Simulation summary

We ran r2SCAN, with independent particles on In₃AsS₂ in Immm and found that its k_film(193 nm) is 2.04, its n (film, λ = 193 nm) is 1.15 and its thickness for OD 3 at 193 nm is 55 nm.
When HgPd2Te3 in P-3m1 is calculated with r2SCAN+rVV10, with independent particles, the k_film(193 nm) is 1.53 and the n (film, λ = 193 nm) is 1.41.
We ran r2SCAN, with independent particles on GaIr₂NaAs in P4/nmm and found that its k_film(193 nm) is 1.39, its n (film, λ = 193 nm) is 1.59 and its thickness for OD 3 at 193 nm is 78 nm.
We ran r2SCAN, with independent particles on CuPt₂Zr in P4/mmm and found that its k_film(193 nm) is 2.20, its n (film, λ = 193 nm) is 1.29 and its thickness for OD 3 at 193 nm is 50 nm.
We ran r2SCAN+rVV10, with independent particles on Bi₂PdNd in P4/nmm and found that its k_film(193 nm) is 2.13 and its n (film, λ = 193 nm) is 1.49.
We ran r2SCAN, with independent particles on Ir₂Sc₆O in P2₁/c and found that its k_film(193 nm) is 1.99, its n (film, λ = 193 nm) is 1.40 and its thickness for OD 3 at 193 nm is 55 nm.
We ran r2SCAN, with independent particles on RuCoS₄ in P2₁/c and found that its k_film(193 nm) is 1.66 and its n (film, λ = 193 nm) is 2.11.
We ran r2SCAN, with independent particles on Pt₂Fe in I4/mmm and found that its k_film(193 nm) is 1.59 and its n (film, λ = 193 nm) is 1.41.
When PtBa₂K₂ in R-3m is calculated with r2SCAN, with independent particles, the k_film(193 nm) is 0.48 and the n (film, λ = 193 nm) is 0.94.
When Bi₂Te in P-3m1 is calculated with r2SCAN+D4, with independent particles, the k_film(193 nm) is 1.13 and the n (film, λ = 193 nm) is 1.11.
When La₄CO₃ in Cmmm is calculated with r2SCAN+rVV10, with independent particles, the k_film(193 nm) is 1.05 and the n (film, λ = 193 nm) is 2.35.
When InGa4 in Imma is calculated with r2SCAN, with independent particles, the k_film(193 nm) is 2.05 and the n (film, λ = 193 nm) is 0.15.
When Ga₂Ag₄La in Cmmm is calculated with r2SCAN, with independent particles, the k_film(193 nm) is 1.83 and the n (film, λ = 193 nm) is 0.95.
We ran r2SCAN+rVV10, with independent particles on Zr3Cu2O in P4132 and found that its k_film(193 nm) is 1.97 and its n (film, λ = 193 nm) is 1.55.
We ran r2SCAN, with independent particles on spinel Ti₂LiO₄ in Fd-3m and found that its k_film(193 nm) is 0.75, its n (film, λ = 193 nm) is 2.42 and its thickness for OD 3 at 193 nm is 138 nm.
When BiSn₂Te in R-3m is calculated with r2SCAN+rVV10, with independent particles, the k_film(193 nm) is 1.90 and the n (film, λ = 193 nm) is 1.51.
When Sn₃NiDy₃ in C2/m is calculated with r2SCAN, with independent particles, the k_film(193 nm) is 2.30 and the n (film, λ = 193 nm) is 1.43.
We ran r2SCAN, with independent particles on Nd2CuO4-type PdLa₂O₄ and found that its k_film(193 nm) is 1.05, its n (film, λ = 193 nm) is 2.23 and its thickness for OD 3 at 193 nm is 99 nm.
When VCaO₂ in I4₁/amd is calculated with r2SCAN with the gap of HSE06, with independent particles, the k_film(193 nm) is 0.31 and the n (film, λ = 193 nm) is 2.20.
When Bi₄Ca₃Sr₂ in P2₁/c is calculated with r2SCAN with the gap of HSE06, with independent particles, the k_film(193 nm) is 1.86 and the n (film, λ = 193 nm) is 1.12.
We ran r2SCAN with the gap of HSE06, with independent particles on CdMgTeSe in R3m and found that its k_film(193 nm) is 1.74 and its n (film, λ = 193 nm) is 2.09.
We ran r2SCAN with the gap of HSE06, with independent particles on Al2GeTe in I-42d and found that its k_film(193 nm) is 2.62 and its n (film, λ = 193 nm) is 1.17.
We ran r2SCAN, with independent particles on MnFe5 in Amm2 and found that its k_film(193 nm) is 1.52 and its n (film, λ = 193 nm) is 1.01.
When SbTeSe4 in P2/m is calculated with r2SCAN+rVV10, with independent particles, the k_film(193 nm) is 2.03 and the n (film, λ = 193 nm) is 0.70.